Simulation summary

According to DFT (r2SCAN), interstitial H in Ga3AlP4 [P-43m] (an ordered alloy) has a d_min(H–P), q = +1 of 1.41 Å and a d_min(H–Al), q = -1 of 1.73 Å.